Computed values

cubic Sc$_6$In$_2$N [Fm$\bar{3}$m] by r²SCAN+rVV10 (remark: the magnetic order is undecided) -> net magnetization 0.24 Bohr magnetons per atom
trigonal TiVGaN [P$\bar{3}$m1] by DFT-r2SCAN -> net magnetization 0.00 Bohr magnetons per atom
monoclinic Mg$_2$Cd$_2$TeSe$_3$ [C2] by r²SCAN+rVV10 -> net magnetization 0.00 Bohr magnetons per atom
orthorhombic ScTi$_2$VC$_3$N [Amm2] by DFT-r2SCAN -> net magnetization 0.00 Bohr magnetons per atom
hexagonal Y2O2S [P-3m1] by DFT-HSE06 -> net magnetization 0.00 Bohr magnetons per atom
tetragonal Cu$_{27}$Se$_{20}$ [P$\bar{4}$] by r²SCAN+rVV10 -> net magnetization 0.00 Bohr magnetons per atom
Li2Cr3TiO8 [C2/m] by DFT-HSE06 -> net magnetization 0.00 Bohr magnetons per atom
monoclinic Cu$_8$Ge$_7$SiO$_8$N$_8$ [Cm] by r²SCANh -> net magnetization 0.00 Bohr magnetons per atom